Computed values

Formula & System & Theory & Remark & Core-level Ru 3d5/2 binding energy (from the Fermi level, calibrated to one measured line) [eV] & Core-level Ru 3d5/2 binding-energy shift (relative to the substrate's own line) [eV] \\
\hline
clean (0001) surface of ruthenium & surface Ru atom (bonded to 9 Ru, and to O of the adsorbate; level with the adsorbate-free surface's top heavy atom) beside reacted WOCl4 (split into Cl3OW (on Ru) and Cl (on Ru)), θ = 0.99 nm⁻² & RPBE ΔSCF on r2SCAN+rVV10 geometries & its lab check passed, but had no case like this; other products may be lower & 279.92 & -0.07 \\